{"formula": "H-passivated Si(110) (one H per top Si atom) in which 2.4 H/nm² have been swapped for Cl", "case": "1.25 nm² cell", "xc": "r2SCAN+rVV10", "remark": "from a provisional projection", "pre-modification mean ICOHP of the Si-Si back bonds that survive, at surface Si that becomes bonded to 1 added Cl [eV]": -5.56, "ICOHP_avg,after of retained Si–Si back bonds for surface Si coordinated by 1 added Cl [eV]": -5.56}